Calculated properties

| crystal | symmetry | method | remark | result |
|---|---|---|---|---|
| MoAs2 | Fd-3m | PET-MAD-S 1.6 (machine-learned potential) | without LO-TO splitting | highest Γ-point phonon frequency 336 1/cm |
| RbAg5 | P6/mmm | HSE06 | doubtful | electronic DOS in a window of about ±0.2 eV centered on the Fermi energy 0.213 states/eV per atom |
| GaAlSrPo4 | I222 | HISS | - | lowest q = 0 optical phonon frequency ν_opt (minus sign if imaginary) 29.14 1/cm |
| V2MoN | C2/m | r2SCAN | - | electronic DOS in a window of about ±0.2 eV centered on the Fermi energy 0.682 states/eV per atom; avg. Fermi velocity v_F 3.895 10⁵ m/s; directionally averaged bare plasma frequency 5.353 eV; bulk resistivity × MFP, directional mean 7.981 10⁻¹⁶ Ω m² |
| Ag2CuPS4 | I-4 | PET-OMAD-S (machine-learned potential) | - | lowest q = 0 optical phonon frequency ν_opt (minus sign if imaginary) 30.64 1/cm; mean phonon thermal conductivity κ_ph at a temperature of 300 K 0.655 W/(m·K); lattice thermal conductivity perpendicular to the c axis at 300 K 0.666 W/(m·K); c-axis κ_lat at 300 K 0.634 W/(m·K); mean κ_lat of the monoisotopic crystal at T = 300 K 0.656 W/(m·K) |
| ScLuS2BrCl | Pmm2 | r²SCAN+D3(BJ) | - | formation energy -2.4 eV atom⁻¹ |
| LaAgZnAl2 | I-4m2 | r²SCAN+D4 | - | atomic volume 21 Å³/atom |
| AlLiSe2O8 | C2/m | rMS-RPBEl | doubtful: it relaxed to a cell whose proportions differ from the given one's by over 8% | formation energy -1.2 eV atom⁻¹ |